N on As's site next to a vacancy of Ga in zinc-blende GaAs (F-43m) (charge -1, spin 1, about Cs symmetry, nucleus: As with 3 Ga at 2.44 to 2.47 Å, 3.61 Å from the atom with the most spin) was studied in PBEsol on HSE06 geometries (remark: the isotropic part lacks core polarization; in a test radical the isotropic part was over 25% off the all-electron value), where its isotropic hyperfine coupling to arsenic-75 equals 126 MHz and its ⁷⁵As dipolar hyperfine coupling A_dip (A∥ = A_iso + 2A_dip) equals 19.9 MHz.